Pt₂TiY (P4/mmm, No. 123); SCAN+rVV10; V/N 17.9 Å³/atom